Simulation summary

| Formula | System | Functional | Remark | ²H QCC (C_Q) [MHz] | Electric field gradient asymmetry parameter |
|---|---|---|---|---|---|
| a-InGaZnO4 | H atom (neighbours In at 1.79 Å (which has 5 O), In at 1.79 Å (5 O); nearest O at 2.45 and 2.49 Å) at interstitial H (charge -1; as H on metal; nearest metals In at 1.8 Å, In at 1.8 Å, Ga at 2.7 Å, Ga at 3.1 Å and In at 3.2 Å) | r2SCAN | such values missed their lab check, which had only other elements; a learned potential made the glass; usually not the lowest form at this charge | 0.105 | 0.04 |